Simulation summary

* purple plague (AuAl2) (Fm-3m): r2SCAN meta-GGA density of states within about 0.2 eV of the Fermi level 0.294 states/eV per atom, mean Fermi velocity 11.29 10⁵ m/s
* Cu2TlSe2(101) surface (I4/mmm), 11.0 Å film: DFT (PBEsol) density of states within about 0.2 eV of the Fermi level 0.436 states/eV per atom
* ScHf5(10-10) surface (P-62m), 4.8 Å film: DFT (PBE) density of states within about 0.2 eV of the Fermi level 1.335 states/eV per atom
* TaW2Mo2 (C2/m), (100) surface, 6.5 Å film: DFT-LDA density of states within about 0.2 eV of the Fermi level 0.947 states/eV per atom
* B20 manganese monosilicide(001) surface, 6.7 Å film: DFT (PBEsol) density of states within about 0.2 eV of the Fermi level 0.600 states/eV per atom, spin polarisation near the Fermi level -37.82 %, largest spin moment on one atom 2.539 μB
* HfZrSe2Te2 (Pm): DFT (PBEsol) (remark: doubtful: the k-mesh, or the interpolation on it, may be too coarse) density of states within about 0.2 eV of the Fermi level 0.224 states/eV per atom
* MoPI (P63mc), sheet, 1 layer: DFT-LDA density of states within about 0.2 eV of the Fermi level 1.104 states/eV per atom
* SrAu2As2(100) surface (P4/nmm), 4.5 Å film: DFT (PBE) density of states within about 0.2 eV of the Fermi level 0.421 states/eV per atom
* TaRu2Al(110) surface (P4/mmm), 8.8 Å film: DFT (PBE) density of states within about 0.2 eV of the Fermi level 0.602 states/eV per atom
* InAlPSb (P3m1): DFT (PBE) density of states within about 0.2 eV of the Fermi level 0.071 states/eV per atom
* zirconium (Zr), (10-10) surface slab, about 11 Å thick: DFT-LDA density of states within about 0.2 eV of the Fermi level 1.420 states/eV per atom
* IrNiGaBi(100) surface (Pmn21), 5.9 Å film: DFT-LDA density of states within about 0.2 eV of the Fermi level 0.676 states/eV per atom
* orthorhombic iron tetraboride: r2SCAN meta-GGA density of states within about 0.2 eV of the Fermi level 0.319 states/eV per atom
* niobium disulfide (NbS2) (P63/mmc): DFT-LDA density of states within about 0.2 eV of the Fermi level 0.840 states/eV per atom
* indium (In), (001) surface slab, about 11 Å thick, with Al for the outermost In: r2SCAN meta-GGA (remark: doubtful: the k-mesh, or the interpolation on it, may be too coarse) density of states within about 0.2 eV of the Fermi level 0.417 states/eV per atom
* PtSSe (P3m1), sheet, 5 layers: DFT (PBEsol) density of states within about 0.2 eV of the Fermi level 0.144 states/eV per atom
* SrCu2Ga (R-3m): PBE+D4 density of states within about 0.2 eV of the Fermi level 0.480 states/eV per atom, mean Fermi velocity 6.253 10⁵ m/s
* Fe3MnPtNi (P4mm), (110) surface, 5.4 Å film: DFT-LDA density of states within about 0.2 eV of the Fermi level 1.322 states/eV per atom, spin polarisation near the Fermi level -38.24 %, largest spin moment on one atom 3.724 μB
* FeCoSi4(100) surface (C2/m), 12.3 Å film: r2SCAN meta-GGA (remark: doubtful) density of states within about 0.2 eV of the Fermi level 0.586 states/eV per atom
* manganese selenide (MnSe) (Fm-3m), (001) face, 10.5 Å film: DFT (PBE) (remark: not the ground state) density of states within about 0.2 eV of the Fermi level 0.485 states/eV per atom, spin polarisation near the Fermi level -2.18 %, largest spin moment on one atom 4.482 μB
* AuCuFe2Bi2 (P-4m2), (001) surface, 22.7 Å film: DFT (PBE) density of states within about 0.2 eV of the Fermi level 0.972 states/eV per atom, spin polarisation near the Fermi level -52.41 %, largest spin moment on one atom 2.679 μB
* BeOs2Si, (110) surface slab, about 8 Å thick (on the ordered crystal's own axes), with Ge for the outermost Be: DFT (PBEsol) density of states within about 0.2 eV of the Fermi level 0.562 states/eV per atom
* Re (P63/mmc), (0001) surface, 15.7 Å film: r2SCAN meta-GGA density of states within about 0.2 eV of the Fermi level 0.583 states/eV per atom
* AgIn2 (P-3m1), (10-11) surface, 13.4 Å film: DFT (PBE) density of states within about 0.2 eV of the Fermi level 0.442 states/eV per atom